First-principles data

crystal & case & functional & remark & result \\
\hline
first transition state in the aqueous cleavage of the Si-O bond of Si(OH)2-O in the ring Si(OH)2O(SiH2O) (a cluster model of strained SiO2) by HO2⁻ (keeping its O-O bond) & 3 further explicit waters, etchant at 1 mol/L, associative path; at this point: Si-O forms & ωB97M-V/SMD//B3LYP-D4 & - & WBI of the Si–O bond to the leaving group 0.64; q_IAO(central Si) 1.89 e; IAO charge q(O) of the leaving atom -1.03 e; Wiberg bond order of the Si–O bond being formed 0.09 \\
second transition state in the aqueous cleavage of the Si-O bond of Si(NH2)(OH)2-OSiH3 (a cluster model of silicon oxynitride) by H2F3⁻ & 3 further explicit waters, etchant at 1 mol/L, associative path; at this point: Si-F forms and H transfer & ωB97M-V/SMD//B3LYP-D4 & - & WBI of the Si–O bond to the leaving group 0.62; q_IAO(central Si) 1.88 e; IAO charge q(O) of the leaving atom -1.04 e; Wiberg bond order of the Si–F bond being formed 0.18 \\
fourth intermediate in the aqueous cleavage of the Si-O bond of Si(OH)3-OSi(CH3)3 (a cluster model of a silylated oxide or low-k film) by H3PO4 & 3 further explicit waters, etchant at 1 mol/L, associative path; at this point: adduct & ωB97M-V/SMD//B3LYP-D4 & - & WBI of the Si–O bond to the leaving group 0.36; q_IAO(central Si) 1.89 e; IAO charge q(O) of the leaving atom -0.82 e \\
first intermediate in the aqueous cleavage of the Si-O bond of Si(OH)3-OH by HF2⁻ & 4 further explicit waters, etchant at 1 mol/L, associative path; at this point: adduct & ωB97M-V/SMD//B3LYP-D4 & - & WBI of the Si–O bond to the leaving group 0.70; q_IAO(central Si) 1.91 e; IAO charge q(O) of the leaving atom -0.93 e; Si–F Wiberg index for the newly created bond 0.47 \\
sixth transition state in the aqueous cleavage of the Si-O bond of SiF3-OAl(OH)3⁻ (a cluster model of a silicate of Al) by OH⁻ & 3 further explicit waters, etchant at 1 mol/L, associative path; at this point: Si-O breaks & ωB97M-V/SMD//B3LYP-D4 & continuum solvation is poor at so high a charge & WBI of the Si–O bond to the leaving group 0.12; q_IAO(central Si) 1.97 e; IAO charge q(O) of the leaving atom -0.90 e \\
first transition state in the aqueous cleavage of the Si-O bond of Si(CH3)2(OH)-OSiH3 (a cluster model of a low-k organosilicate) by OH⁻ with N(CH3)4⁺ & 3 further explicit waters, etchant at 1 mol/L, its parts already together, associative path; at this point: Si-O forms & ωB97M-V/SMD//B3LYP-D4 & - & WBI of the Si–O bond to the leaving group 0.63; q_IAO(central Si) 1.67 e; IAO charge q(O) of the leaving atom -1.03 e; Wiberg bond order of the Si–O bond being formed 0.16 \\
the second transition state in the aqueous cleavage of the Si-O bond of SiF3-OSn(OH)3 (a cluster model of a silicate of Sn) by H3PO4 & 3 further explicit waters, etchant at 1 mol/L, associative path; at this point: 2 H transfers & ωB97M-V/SMD//B3LYP-D4 & - & WBI of the Si–O bond to the leaving group 0.64; q_IAO(central Si) 2.00 e; IAO charge q(O) of the leaving atom -0.93 e \\
the first transition state in the aqueous cleavage of the Si-O bond of SiF-O at a corner of the cube Si8O12, whose other corners bear H (a cluster model of SiO2) by HF2⁻ & 3 further explicit waters, etchant at 1 mol/L, associative path; at this point: Si-F forms & ωB97M-V/SMD//B3LYP-D4 & - & WBI of the Si–O bond to the leaving group 0.70; q_IAO(central Si) 1.97 e; IAO charge q(O) of the leaving atom -1.00 e; Wiberg bond order of the Si–F bond being formed 0.24 \\
intermediate along the hydrolytic pathway breaking the Si-O bond of Si(OSiH3)(OH)F-OSiH3 (cluster model for SiO2) by water, aided by NH3, in aqueous medium & 3 further explicit waters, etchant at 1 mol/L, associative path; at this point: adduct & ωB97M-V/SMD//B3LYP-D4 & - & WBI of the Si–O bond to the leaving group 0.52; q_IAO(central Si) 1.90 e; IAO charge q(O) of the leaving atom -1.02 e \\
transition state 3 of the SiF3-OSi(OH)3 + HF2⁻ reaction in water (Si–O scission pathway, cluster model of SiO2) & 4 further explicit waters, etchant at 1 mol/L, associative path; at this point: H transfer & ωB97M-V/SMD//B3LYP-D4 & - & WBI of the Si–O bond to the leaving group 0.42; q_IAO(central Si) 2.00 e; IAO charge q(O) of the leaving atom -0.92 e \\
first transition state in the aqueous cleavage of the Si-O bond of Si(OSiH3)3-OH (a cluster model of SiO2) by water (helped by H2PO4⁻) & 3 further explicit waters, etchant at 1 mol/L, associative path; at this point: Si-O forms & ωB97M-V/SMD//B3LYP-D4 & - & WBI of the Si–O bond to the leaving group 0.68; q_IAO(central Si) 1.90 e; IAO charge q(O) of the leaving atom -0.84 e; Wiberg bond order of the Si–O bond being formed 0.19 \\
the first intermediate in the aqueous cleavage of the Si-O bond of Si(OH)2F-OSi(OH)3 (a cluster model of SiO2) by H3PO4 & 6 further explicit waters, etchant at 1 mol/L, associative path; at this point: adduct & ωB97M-V/SMD//B3LYP-D4 & - & WBI of the Si–O bond to the leaving group 0.68; q_IAO(central Si) 1.92 e; IAO charge q(O) of the leaving atom -1.03 e \\
first transition state in the aqueous cleavage of the Si-O bond of Si(OH)3-OSi(NH2)3 (a cluster model of silicon oxynitride) by OH⁻ & 3 further explicit waters, etchant at 1 mol/L, associative path; at this point: Si-O forms & ωB97M-V/SMD//B3LYP-D4 & - & WBI of the Si–O bond to the leaving group 0.70; q_IAO(central Si) 1.90 e; IAO charge q(O) of the leaving atom -1.01 e; Wiberg bond order of the Si–O bond being formed 0.21 \\
the intermediate in the aqueous cleavage of the Si-O bond of Si(CH=CH2)(CH3)2-OSiH3 (a cluster model of a silylated oxide or low-k film) by HF & 3 further explicit waters, etchant at 1 mol/L, associative path; at this point: adduct & ωB97M-V/SMD//B3LYP-D4 & - & WBI of the Si–O bond to the leaving group 0.47; q_IAO(central Si) 1.51 e; IAO charge q(O) of the leaving atom -1.01 e; Si–F Wiberg index for the newly created bond 0.32 \\
the intermediate in the aqueous cleavage of the Si-O bond of Si(OH)3-OC(O)CH3 (a cluster model of deposited SiO2) by HF with H3O⁺ & 3 further explicit waters, etchant at 1 mol/L, its parts already together, associative path; at this point: adduct & ωB97M-V/SMD//B3LYP-D4 & - & WBI of the Si–O bond to the leaving group 0.39; q_IAO(central Si) 1.93 e; IAO charge q(O) of the leaving atom -0.56 e; Si–F Wiberg index for the newly created bond 0.53 \\
second transition state in the aqueous cleavage of the Si-O bond of Si(NH2)3-OSiH3 (a cluster model of silicon oxynitride) by two HF & 3 further explicit waters, etchant at 1 mol/L, its parts already together, associative path; at this point: H transfer & ωB97M-V/SMD//B3LYP-D4 & - & WBI of the Si–O bond to the leaving group 0.69; q_IAO(central Si) 1.84 e; IAO charge q(O) of the leaving atom -1.02 e \\